Calculations on tetragonal Ba₂Sc₂O₅ [#123] with r2SCAN meta-GGA yield a m_h* (ab plane) of 1.0 m₀.
With r2SCAN meta-GGA, we obtain for tetragonal Pd₆GeBi [#123] a ΔH_f of -0.28 eV/atom.
Calculations on rhombohedral La₃MgFe₈ [#160] with r2SCAN meta-GGA yield a Mg magnetic moment of -0.18 μ_B.
Calculations on cubic Tl₄LaNp₃O₁₂ [#229] with r2SCAN meta-GGA yield a calculated band gap including spin-orbit coupling of 0.10 eV.
With r2SCAN meta-GGA, we obtain for orthorhombic Sr₂RhZn₃ [#25] a shear modulus μ of 21.7 GPa, a Young's modulus of 56.4 GPa, a Poisson's coefficient ν of 0.30, a theoretical density of 5.44 g/cm^3, a modulus of hydrostatic compression of 45.2 GPa and a universal anisotropy factor A_U of 0.18.
With r2SCAN meta-GGA, we obtain for Y5ZrIn6 [C2/m] a DOS at E_F of 0.51 per eV per atom.
Calculations on tetragonal In₃Sn₄ [#139] with r2SCAN meta-GGA yield an interband part of Im ε(ω) at a photon energy of 3 eV of 6.0 and an interband part of Im ε(ω) at a photon energy of 5 eV of 1.3.
With r2SCAN meta-GGA, we obtain for hexagonal HfTi₃Al₃ [#176] an atomic volume of 17.0 Å3/atom.